Computed values

[r²SCAN] Y8SnSb3Te4 (R-3m), neutral Y vacancy (V(Y)) (next to 3 Sb and 3 Te), 32-atom cell, from the pure elements: formation energy = 2.0 eV
[HSE] MnFe2PdNi2, (110) film, about 7 Å thick, with Pt for the outermost Mn: E_vac − E_F = 4.6 eV
[N12] Ta2MoSi2 (P4/mbm), (100) surface, 13.1 Å film: density of states within about 0.2 eV of the Fermi energy = 0.493 states/eV per atom
[GGA-PBEsol] Sc2MoGa5 (I4mm), (100) slab, 6.1 Å film: surface energy per unit area = 1.5 J/m^2